Formula; Symmetry; System; Theory; Remark; Result; expt.
Rb₂CsTeF; P4/mmm; -; SevenNet-l3i5 (machine-learned potential); without LO-TO splitting; highest-frequency Γ mode without LO–TO splitting 140 cm^-1; -
MoTaAsP; Imm2; using the TaNbAsP cell parameters; HISS; -; "D(E) averaged from about 0.2 eV below to about 0.2 eV above EF 0.284 states/eV per atom; avg. Fermi velocity vF 5.919 10⁵ m/s"; -
Fr2MgZnI6; P-3m1; -; optB88-vdW; -; electron effective mass m* 0.61 m₀; -
NiZnNbMg; F-43m; -; LAK; -; "D(E) averaged from about 0.2 eV below to about 0.2 eV above EF 0.580 states/eV per atom; avg. Fermi velocity vF 3.402 10⁵ m/s"; -
B2 FeCo; Pm-3m; +1.2% (110) biaxial strain; GGA-PBEsol; -; calculated energy band gap 0.00 eV; unstrained FeCo (phase not stated): band gap 0 eV (metallic, no gap)
AlSr₂AsO₆; Fm-3m; uniaxial strain ε = -1% along [111]; r²SCAN; without LO-TO splitting; highest-frequency Γ mode without LO–TO splitting 809 cm^-1; -
Al3PAs2; I-4m2; +0.8% biaxial strain in the (110) plane; GFN1-xTB (tight binding); -; "energy relative to the unstrained structure 0.727 meV per atom; mean in-plane normal stress in the tension-positive convention 0.665 GPa"; -
CdGe2Sn3Se6; C2/m; -; HSE; doubtful: it includes the strain energy of another functional's geometry; enthalpy of formation -0.31 eV per atom; -
AgK₂LiO₂; I4/mmm; -; PET-OMat-S (machine-learned potential); -; bulk modulus B 32 GPa; -
Pb₂Sr₆SO; Fm-3m; -; LDA; -; θD from the mean sound velocity 253.2 K; -
BaCa; R-3m; -; r²SCAN; -; "phonon resistivity ρph perpendicular to c at T = 300 K 60.28 μΩ-cm; phonon-induced electrical resistivity in the c direction at 300 K 80.32 μΩ-cm; electron-phonon coupling parameter 0.403; electron mean free path at 300 K 5.496 nm"; -
Pd₃Nb₃Ti₃ZrHf₂; Cmm2; -; r2SCAN+rVV10; -; mean atomic volume 17.5 Å^3/atom; -